## WO2Cl2 adsorbed on Si-terminated tetragonal WSi2(112) precovered with 12.9 O per nm², 1.24 nm² cell
r2SCAN+rVV10//rev-vdW-DF2 results
remark: the same calculation in rev-vdW-DF2 missed its lab check on clean surfaces; the surface itself rearranges; an adsorbed state may be short-lived; it may split as it lands; may include a further rebuilding of the surface; it binds differently on the clean surface
ΔΔE_ads vs. clean surface (positive = weaker binding): 2.03 eV

## amorphous In-Ga oxide (In:Ga = 1:5), Ga atom (neighbours O at 1.84, 1.85, 1.86 and 1.88 Å; nearest metal Ga at 3.16 Å; 2.27 Å from the defect) at an O vacancy (charge +2; the missing O was bonded to 1 In and 2 Ga; nearest metals Ga at 1.9 Å, In at 2.2 Å, Ga at 2.3 Å, Ga at 3.2 Å and Ga at 3.3 Å)
DFT-r2SCAN results
remark: not checked against measurements; a learned potential made the glass; without the cell's charged background, about 0.2 eV higher per unit of positive charge; with the core hole its sign may differ
initial-state Ga 1s core-level binding energy shift relative to the Ga average in the defect-free film: 0.58 eV
defect-induced initial-state shift in the Ga 1s binding energy of the same atom: 0.44 eV

## hexagonal La$_{2}$O$_{3}$ [P$\bar{3}$m1], C incorporated on the O sublattice (CO), spin magnetic moments of 1 and 0 μB in charge states -1 and -2, respectively
DFT-r2SCAN results
remark: the host also self-traps holes; such energies were too low in their lab check
vertical optical emission energy, defect to valence band, charge -2 before capture: 2.27 eV
vertical optical ionization energy, hole to the valence band, initial charge state -1: 3.62 eV

## ordered Hf$_{0.5}$Zr$_{0.5}$O$_{2}$ [Pc], Y incorporated on the Zr sublattice (YZr), spin magnetic moments of 2 and 1 μB in charge states +1 and 0, respectively
DD-r2SCAN results
remark: the same atoms are lower as another defect; the host also self-traps holes; from an extrapolated curve; such barriers missed their lab check, and real ones can be far lower
classical thermal barrier for hole capture from the 1D configuration-coordinate model, starting charge state 0: 0.02 eV
Marcus barrier for hole capture in charge state 0: 0.03 eV

## Ge_2O≡Ge• dangling bond with added SH, near the Al$_{2}$O$_{3}$/Ge(001) interface, 0.8 Å below the upper Al$_{2}$O$_{3}$/Ge(001) interface (interface 1), in the Ge
HISS results
remark: one site in one model; the site was built around H, so may be tight; a lower structure may be missing; not checked against measurements
passivation reaction energy (negative if exothermic) exchanging atoms with orthorhombic S8 and H2 molecules (Fermi level at mid-gap of Ge): -1.08 eV
reaction energy for passivation by H$_{2}$S with release of 1/2 H$_{2}$ (E$_{F}$ at Ge mid-gap, negative = exothermic): -0.58 eV

## β-ZrF$_{4}$(100) + 1 ZrF$_{4}$ unit, reaction ZrI2* + F* + SiI4(g) → ZrI3* + SiFI3(g) at the added Zr atom (originally bonded to 6 F), periodic surface cell, 1.54 nm² in area
ωB97M-V//r2SCAN+rVV10 results
remark: not checked against measurements
reaction energy of the ligand's uptake: -0.12 eV

## beta-Si$_{3}$N$_{4}$, Al–C complex (AlSi–CN), minimum-energy configuration at every charge state
DFT-HSE06 results
remark: the pair may not be bound; not checked against measurements
Ω$_{rel}$ for q = -1 with E$_{F}$ at the valence-band maximum: 8.4 Å³
relaxation volume in charge state -1 with the Fermi level at the conduction band minimum: 6.2 Å³

## gas-phase reaction WOF₄ + (CH₃)₂NNH₂ → WO(CH₃N(CH₃)NH)F₃ + HF
transition-state theory with Eckart tunneling on PBE0-D3(BJ)//ωB97X-D3(BJ) results
remark: the same calculation in ωB97M-V missed its lab check on rates; overstated, as the saddle lies below the reactants
log₁₀[k$_{∞}$(100 °C)/(cm³ molec⁻¹ s⁻¹)]: -13.6
log₁₀[k$_{∞}$(200 °C)/(cm³ molec⁻¹ s⁻¹)]: -14.0
log₁₀[k$_{∞}$(300 °C)/(cm³ molec⁻¹ s⁻¹)]: -14.2
log₁₀[k$_{∞}$(400 °C)/(cm³ molec⁻¹ s⁻¹)]: -14.4

## amorphous In-Ga-Zn oxide (In:Ga:Zn = 5:1:6), metal with a share of the trapped electrons at an O vacancy (charge 0)
DFT-r2SCAN results
remark: such values missed their lab check; a learned potential made the glass; some sites may ionize in a larger cell; some sites include a lasting rearrangement of the glass
magnitude of the strongest ⁷¹Ga NMR quadrupolar coupling C_Q among 7 such Ga sites: 21.9 MHz
1σ dispersion of the absolute quadrupole coupling constant C_Q of gallium-71 over 7 sites occupied by gallium: 3.9 MHz

## gaseous W(OH)2, name: dihydroxotungsten
G0W0@ωB97X-D3(BJ)//ωB97X-D3(BJ) results
remark: not checked against measurements; a ground state's spin is unsure
ionisation energy of occupied level 1, counted from the highest, degenerate levels grouped: 6.6 eV
ionisation energy of occupied level 2, counted from the highest, degenerate levels grouped: 8.0 eV
ionisation energy of occupied level 3, counted from the highest, degenerate levels grouped: 8.1 eV
ionisation energy of occupied level 4, counted from the highest, degenerate levels grouped: 12.6 eV
ionisation energy of occupied level 5, counted from the highest, degenerate levels grouped: 13.6 eV
ionisation energy of occupied level 6, counted from the highest, degenerate levels grouped: 16.9 eV

## CH$_{3}$CH$_{2}$CH$_{2}$CH* → CH$_{3}$CH$_{2}$CH$_{2}$C* + H* step on the (001) face of Al/Cu-terminated η2-CuAl, indexed with b < c < a
harmonic transition-state theory on r2SCAN+rVV10//rev-vdW-DF2 results
remark: the same calculation in rev-vdW-DF2 missed its lab check on barriers
log₁₀ of the forward rate constant k$_{f}$ (s⁻¹) at 200 °C: -1.3
log₁₀ of the forward rate constant k$_{f}$ (s⁻¹) at 300 °C: 1.2
log₁₀ of the forward rate constant k$_{f}$ (s⁻¹) at 400 °C: 3.1
lg(k$_{rev}$/s⁻¹) at 300 °C, site-normalised, unit coverages: 3.9

## gaseous ZrCp2Me2, name: bis(cyclopentadienyl)dimethylzirconium
binary-encounter-Bethe (BEB) theory on G0W0 levels//ωB97X-D3(BJ) results
remark: not checked against measurements
peak total electron-impact ionisation cross-section: 36.7 Å²
electron energy E$_{max}$ at peak ionization cross section: 70 eV

## SnS-type Pb$_{2}$SeTe monolayer, PbSe side up and PbTe side down, coherent polarization reversal at fixed lattice
DFT-r2SCAN results
remark: not checked against measurements
FE switching barrier height: 10.43 meV per 4-atom cell

## reaction Ta(CH$_{3}$)$_{3}$Cl$_{2}$* → Ta(CH$_{3}$)$_{3}$Cl* + Cl* on Al-terminated Al$_{3}$Ta(110) precovered with 7.2 Cl per nm², slab area 1.4 × 10⁻¹⁴ cm² per cell
harmonic transition-state theory on optB88-vdW//rev-vdW-DF2 results
remark: the same calculation in rev-vdW-DF2 missed its lab check on clean surfaces' barriers; the layer has a lower arrangement that the search missed; the barrier may be far too high, as the path may not begin at the reactant's lowest pose; the surface itself rearranges; counts from the reactant's rearranged layer; may include a further rebuilding of the surface; only an estimate, as no saddle converged; may be too fast, as any rise to the separated fragments isn't counted
log10(reaction probability per collision from the gas) at 300 °C, site blocking by the layer ignored: -11.6

## gaseous Ti(CH2Ph)Cl3, name: (benzyl)trichlorotitanium
ωB97X-D3(BJ) results
energy of zero-point vibrations: 3.348 eV

## the reaction SiH3N(CH3)2* → N(CH3)2* + SiH3* on Si-terminated IrSi(011) (axes b < a < c) precovered with 2.5 CH2CHCH2 per nm², 1.57 nm² cell
harmonic transition-state theory on rev-vdW-DF2 results
remark: this method missed its lab check on clean surfaces' barriers; the layer rearranges into a higher form than its reference, and a lower one may exist; it may split as it lands; the path may rise further; only an estimate, as no saddle converged; may be too fast, as any rise to the separated fragments isn't counted
log₁₀ of the forward rate constant k$_{f}$ (s⁻¹) at 200 °C: 9.2
log₁₀ of the forward rate constant k$_{f}$ (s⁻¹) at 300 °C: 9.8
log₁₀ of the forward rate constant k$_{f}$ (s⁻¹) at 400 °C: 10.2